DFT results

With r2SCANh, we obtain for Nowotny–Juza ZnLiN a net moment of 0.00 μB per atom.
Calculations on Ir<sub>2</sub>CoBa<sub>3</sub>O<sub>9</sub> [P6<sub>3</sub>/mmc, #194] with r2SCAN meta-GGA yield a net moment of 0.47 μB per atom.
Calculations on KCuZnTe2 [I-4m2] with r2SCAN+rVV10 yield a net moment of 0.00 μB per atom.
With r2SCAN meta-GGA, we obtain for Dy2PdGe [P21/m] (remark: 4f moments left out) a net moment of 0.00 μB per atom.
Calculations on Ga<sub>3</sub>Mg<sub>5</sub>Ba [Cmcm, #63] with r2SCAN meta-GGA yield a net moment of 0.00 μB per atom.
Calculations on AgPrAsP [Pnma, #62] with r2SCAN+rVV10 (remark: 4f moments left out) yield a net moment of 0.00 μB per atom.
Calculations on IrMo<sub>3</sub>Ta<sub>4</sub> [Im-3m, #229] with DFT (PBEsol) yield a net moment of 0.00 μB per atom.
Calculations on Sc<sub>5</sub>Sb<sub>3</sub> [P6<sub>3</sub>/mcm, #193] with r2SCAN meta-GGA (remark: the magnetic order is undecided) yield a net moment of 0.17 μB per atom.